DFT-LDA run on Li1 Mg1 Sc4 in #2 (remark: doubtful: it includes the strain energy of another functional's geometry) finished: alloy formation enthalpy from the Cmcm parent compounds Sc₂Mg and Sc₂Li = 0.203 meV/atom